Simulation summary

When MgSe (zinc blende, F-43m) is measured, the band gap is 4.05 eV (300 K). At the PBE0@PBE level, B4 magnesium selenide shows a computed min. direct gap of 4.266 eV.